First-principles data

optB88-vdW run on monoclinic Cd2MgZn5Te8 in Cm (remark: doubtful: it includes the strain energy of another functional's geometry) finished: mixing enthalpy with respect to Pmm2 CdZn3Te4 and Pmm2 CdMg3Te4 = 2.863 meV per atom